formula	symmetry	theory	result
TlHg2TcCl8	P-1, #2	DFT-HSE06	theoretical band gap 1.9 eV
HgCrCl3	R-3, #148	r2SCAN+U+rVV10	mean Bader basin volume (Hg) 39.8 Å³; mean Bader basin volume (Cr) 9.0 Å³; mean Bader basin volume (Cl) 26.3 Å³
TmAuGe	P63mc	DFT-r2SCAN	reflectance (450 nm) 61 %; reflectance (550 nm) 57 %; reflectance (633 nm) 53 %; reflectance (650 nm) 52 %
Ba2AuBi3	Pmm2, #25	r2SCAN+rVV10	elastic constant (C11) 42.8 GPa; elastic constant (C12) 21.5 GPa; elastic constant (C13) 16.1 GPa; elastic constant (C22) 72.0 GPa; elastic constant (C23) 52.5 GPa; elastic constant (C33) 72.2 GPa
YZrAs2	R-3m	DFT-r2SCAN	mean interband ε2 from 800 to 2500 nm 7.5
C8H2O3Br2	P-1, #2	r2SCAN + SOC	valence spin splitting 0.00 meV; valence spin splitting coefficient α 0.00 eV Å; conduction spin splitting 0.00 meV; conduction spin splitting coefficient α 0.00 eV Å
CsRbKH3	P21/m, #11	r2SCAN+rVV10	formation energy -0.3 eV per atom
La4Se7S	P1, #1	r2SCAN+rVV10	elastic constant (C44) 33.2 GPa; elastic constant (C55) 33.7 GPa; elastic constant (C66) 55.0 GPa; elastic constant (C14) -2.2 GPa; elastic constant (C15) -0.4 GPa; elastic constant (C16) -0.8 GPa
BaAuAlSn2	I4mm, #107	DFT-r2SCAN	shear modulus 27.6 GPa; Young's modulus 71.7 GPa; Poisson ratio 0.30; density 7.55 g/cm³; hydrostatic bulk modulus 59.3 GPa; universal anisotropy index 0.73
Ca2Ir2Zn3Al	Cm	DFT-r2SCAN	unscreened plasma energy of free electrons 3.77 eV; least unscreened plasma energy over polarisations 2.52 eV; lowest plasmon 13.46 eV; plasmonic quality −ε1/ε2 at 633 nm 0.26; sunlight absorbed by an opaque piece 39 %; daylight through a 10 nm film 23 %
Ba3Pt8Au	R3m, #160	DFT-r2SCAN	states at the Fermi level per eV per atom of its element (Ba 5d) 0.31; states at the Fermi level per eV per atom of its element (Pt 5d) 0.64; states at the Fermi level per eV per atom of its element (Au 5d) 0.068
Sc4GeP2	Cmcm	DFT-r2SCAN	field gradient Vzz (Ge) 6.63 ×10²¹ V/m²; field gradient's asymmetry (Ge) 0.88; quadrupole coupling size (Ge) 31.4 MHz; highest NQR line (Ge) 4.90 MHz; field gradient Vzz (P) -0.75 ×10²¹ V/m²; field gradient's asymmetry (P) 0.28